Computed values

With r2SCAN+rVV10, we obtain for a surface Ru atom (bonded to H, 6 Al and 4 Ru, and to 2 B of the adsorbate; 0.2 Å above the adsorbate-free surface's top heavy atom) beside reacted B2H6 (split into B2H4 (on Ru) and 2 × H (on Ru)) on bare RuAl(110) (coverage 1.00 per nm²) (remark: other products may be lower) a longest Ru–B(ads) bond length of 2.32 angstrom.